DFT results

trigonal InSnSb(112̄0) surface (P3m1), 8.6 Å film | HISS+SOC | computed band gap 0.00 eV